Computed values

optB88-vdW//rev-vdW-DF2 run on SiHF₂(ads) → SiHF(ads) + F(ads) on the Ir(211) surface (remark: the same calculation in rev-vdW-DF2 missed its lab check) finished: activation barrier from the adsorbed reactant = 1.01 eV
PBEsol run on ScAl in #221, randomly distributed Sc vacancies, concentration 12% on the scandium sublattice, 6.1 per 100 sites overall finished: shortest distance from Sc to the nearest Sc = 3.05 Å, shortest distance from Sc to the nearest Al = 2.72 Å, shortest distance from Al to the nearest Al = 2.69 Å
ωB97M-V/SMD//B3LYP-D4 run on third intermediate in the aqueous cleavage of the Si-N bond of Si(NH2)3-N(SiH3)2 (a cluster model of silicon nitride) by H3PO4, 3 further explicit waters, etchant at 1 mol/L, associative path; at this point: adduct finished: Si-N Wiberg bond order (bond to the leaving group) = 0.76, intrinsic atomic orbital charge on the central Si = 1.76 e, intrinsic atomic orbital charge on the leaving N = -1.33 e, Si-O Wiberg bond order (new bond) = 0.76
RPBE-D3//r2SCAN+rVV10 run on clean monoclinic ZrO₂(-111) substrate after NO adsorption, 0.75 intact molecules per nm² (remark: not checked against measurements) finished: adsorption energy (negative if bound) = -0.35 eV
r2SCAN+rVV10 run on otherwise clean Si(001)-2×1, reaction CH3* + H* → CH4(g) (recombinative desorption) at neighbouring atoms of two dimers in one row (Si-CH3 and Si-H), 2.36 nm² cell (remark: this method missed its lab check on barriers) finished: activation barrier = 2.88 eV, reverse barrier (from the adsorbed products) = 1.27 eV
r²SCAN run on amorphous indium-zinc oxide (1:3 In:Zn), Zn atom (bonded to 4 O; 2.35 Å from the defect) at interstitial H (charge -1; as a hydroxyl; nearest metals Zn at 2.2 Å, Zn at 2.4 Å, Zn at 2.4 Å, Zn at 2.4 Å and Zn at 2.4 Å) (remark: such values missed their lab check; a learned potential made the glass; it may ionize in a larger cell; metals trap two of the electrons, and in HSE06 such forms are almost never as stable as charge +1) finished: quadrupole coupling C_Q of ⁶⁷Zn = 27.3 MHz, field-gradient asymmetry η = 0.22
r²SCAN run on amorphous indium-gallium oxide (1:2 In:Ga), In atom (with a share of the trapped electrons; neighbours O at 2.02, 2.12 and 2.19 Å; nearest metal Ga at 2.54 Å; 2.08 Å from the defect) at an O vacancy (charge 0; the missing O was bonded to 1 In and 2 Ga; nearest metals Ga at 1.4 Å, Ga at 2.0 Å, In at 2.1 Å, Ga at 3.4 Å and Ga at 3.4 Å) (remark: a learned potential made the glass) finished: gain of s electrons in the atom's sphere (relative to the same atom without the defect) = 0.16
B2GP-PLYP-D3(BJ)//ωB97X-D3(BJ) run on gaseous AsClBr2, name: dibromochloroarsine (remark: not checked against measurements) finished: adiabatic ionization energy = 9.89 eV, vertical electron affinity = 0.49 eV, adiabatic electron affinity = 1.96 eV, anion vertical detachment energy = 3.81 eV